Within DFT (PBEsol), ZnTiO3 (Cmc21) (remark: doubtful) is found to have a hole conductivity effective mass (directional harmonic mean) of 1.738 mₑ.